DFT results

| crystal | space group | method | density [g/cm³] | energy above competing phases [meV/atom] | cohesive energy [eV/atom] | states at Fermi level [per eV per atom] |
|---|---|---|---|---|---|---|
| tetragonal ThBeSi (thorium beryllium silicide) | I41md | r²SCAN+rVV10 | 7.82 | 30 | 5.68 | 0.07 |